HSE06 on r²SCAN geometries predicts that a Zn atom (bonded to 4 O at 1.95 to 2.02 Å) in In-Ga-Zn oxide (amorphous, 2:1:3 metal atomic ratio) (defect-free quenched configuration #5) (remark: such values missed their lab check; a learned potential made the glass) has a C_Q(⁶⁷Zn) of 20.0 MHz.